First-principles data

According to DFT-PBEsol, the step along [1-12] on the (110) surface of Cu (Fm-3m) (unreconstructed, one layer high, from the vicinal (5 3 -1) surface with terraces 4.1 Å wide) has an E_step(unrelaxed) − E_step(relaxed) per step period of 12 meV, an additional missing neighbours per period along the step compared with the terraces (within 3.03 Å) of 1, a periodicity L along the step direction of 4.37 Å and a height difference between adjacent terraces of 1.26 Å.

According to DFT-PBEsol, the A step (close-packed, with a square microfacet) on the N-ended (111) surface of TiN (Fm3̄m, No. 225) ((112) vicinal, 6.9 Å terraces, step height 1 layer, no reconstruction, 2nd-lowest-energy edge termination (PBEsol, midpoint μ), min. CN = 3 at Ti, N deficit 1.3 atoms/period vs bulk + terraces) has an E_step(unrelaxed) − E_step(relaxed) per step period of -2076 meV, an additional missing neighbours per period along the step compared with the terraces (within 2.53 Å) of 0.0, a periodicity L along the step direction of 2.98 Å and a height difference between adjacent terraces of 2.43 Å.